## RbCrI3 (space group C2/m), (100) surface, 20.4 Å film
HSE06 results
total magnetic moment per atom: 0.8 μB per atom

## CoBr2 (space group P-3m1)
mTASK results
total magnetic moment per atom: 1.0 μB per atom

## UIr2Si2 (space group P4/nmm), (100) surface, 6.1 Å film
GGA-PBEsol results
remark: not the ground state
total magnetic moment per atom: 0.4 μB per atom

## (100)-oriented EuGe₂Rh₂ surface (space group I4/mmm), 6.2 Å film
HSE06 results
total magnetic moment per atom: 1.4 μB per atom

## (110)-oriented CoPt₂ surface (space group I4/mmm), 3.8 Å film
GAM results
total magnetic moment per atom: 1.0 μB per atom

## (112̄0)-oriented O₆SnV₂ surface (space group P3̄1m), 9.7 Å film
HSE06 results
total magnetic moment per atom: 0.1 μB per atom

## Sc2Co3CuAu3 (space group Cm)
r²SCAN results
total magnetic moment per atom: 0.4 μB per atom

## ordered EuMg₂Si₀.₅Ge₁.₅ (space group Amm2)
GGA-PBEsol results
total magnetic moment per atom: 1.4 μB per atom